First-principles data

crystal & space group & system & functional & remark & result \\
\hline
Rb$_{2}$AgAuH$_{6}$ & I4/mmm & - & DFT-r2SCAN & - & volume per atom 16.2 Å^3/atom \\
Pt$_{2}$SnBi & P-6m2 & (11-20) facet, 6.4 Å film & r2SCAN+SOC & - & surface energy σ 0.85 J/m² \\
TaW$_{3}$N$_{4}$ & P-6m2 & point defect O$_\text{N}$ (next to 3 Ta and 3 W), 1 in 16 & DFT-r2SCAN & doubtful: the cells may differ in a second way, such as a distortion that only some of them made, so their differences needn't come from the stated change & electronic density of states near the Fermi level (within about 0.4 eV) 0.372 states/eV per atom \\
IrAlO$_{4}$ & Cmmm & - & DFT-r2SCAN & - & formation energy from the elements -1.82 eV per atom \\
BaSrCa2Sb2O & I4mm & - & DFT-HSE06 & - & computed lowest direct bandgap 1.269 eV \\
Zr$_{3}$S$_{5}$Te & P31m & 2D sheet, 1 layer & HISS & - & computed VBM–CBM gap 1.86 eV \\
MnNiP & P4/nmm & (100) facet, 8.4 Å film & DFT-r2SCAN & - & ⟨d$_{NN}$⟩ 2.286 Å; distance between the top and bottom atomic planes of the slab 7.257 Å; minimum nearest-neighbour distance 2.219 Å \\
CaZn$_{3}$Ge$_{2}$ & C2/m & (001) facet, 13.5 Å film & r2SCAN+SOC & - & computed VBM–CBM gap 0.00 eV \\
Fe4NiGa2 & R-3m & neutral C interstitial, 28-atom cell & r2SCAN+rVV10 & - & electronic density of states near the Fermi level (within about 0.4 eV) 0.497 states/eV per atom; DOS spin polarization near E$_{F}$ -26.25 %; largest on-site spin moment 2.766 μ_B \\
Heusler MnCo2Si & Fm-3m & - & PBEsol+DMFT & - & largest paramagnetic-state d-shell local moment at long times 3.306 μ_B; max. d-shell μ$_{inst}$ 3.503 μ_B \\
RbZnP & P6$_{3}$/mmc & (11-20) facet, 6.1 Å film & DFT-PBEsol & - & ionization potential 3.73 eV \\
TiMo3C2N2 & P3m1 & Si substituting for C (next to 3 Mo and 3 Ti), 1 in 8 & DFT-r2SCAN & - & cell length a 2.919 Å; unit-cell edge length c 11.42 Å; mean dopant–neighbour distance over the 6 closest atoms 2.367 Å; ΔV$_{atom}$/V$_{atom}$ 3.388 % \\